Calculated properties

[hybrid DFT (HSE06)] Ca3In2Br8 (C2/m): theoretical bandgap = 4.23 eV
[hybrid DFT (HSE06)] Mg2Zn3Se5 (I-4m2): theoretical bandgap = 2.84 eV
[DFT (r2SCAN)] Er2Ni3Si5 (Ibam) (remark: 4f levels left out): theoretical bandgap = 0.00 eV
[hybrid DFT (HSE06)] Na2GeS3 (P2_1/c): theoretical bandgap = 3.64 eV
[DFT (r2SCAN)] La2NiGaSi2 (Imm2): theoretical bandgap = 0.00 eV
[evGW0] Ge2Se3 (P2_1/c): theoretical bandgap = 2.09 eV [experimental value: Ge2Se3 (amorphous): optical gap = 1.8 eV]
[r²SCANh] chalcopyrite BeSnAs2 (I-42d): theoretical bandgap = 1.45 eV
[HSE06+D3] stannite-type Ag2ZnSnS4: theoretical bandgap = 1.46 eV
[r²SCAN+rVV10] Ge4Te3S (R3m): theoretical bandgap = 0.21 eV
[r²SCAN+rVV10] SiNF (Pmn21): theoretical bandgap = 5.93 eV
[DFT (r2SCAN)] Li2La3Al9 (Immm): theoretical bandgap = 0.00 eV
[GW (G0W0 from r²SCAN)] Bi2SeS2 (R-3m), start: r²SCAN: theoretical bandgap = 1.35 eV